When the (111) surface of MnP-type NiSi (Pnma) is calculated with r2SCAN (remark: on (111), next to Ni), the barrier to splitting adsorbed H2 in r2SCAN is 0.16 eV and the transition-state energy for splitting H2 in r2SCAN is -0.50 eV. When the (221) surface of MgHf3 (Pm-3m) is calculated with r2SCAN, the work function is 3.79 eV. We ran r2SCAN on a (1 0 1)-oriented surface of AgFe (P4/mmm, #123) and found that its adsorption energy of O by r2SCAN is -0.755 eV. We ran r2SCAN+rVV10 on a neutral vacancy on the S sublattice in BaNd2S4 (Pnma, #62) (S-rich chemical potentials) and found that its formation energy is 4.38 eV.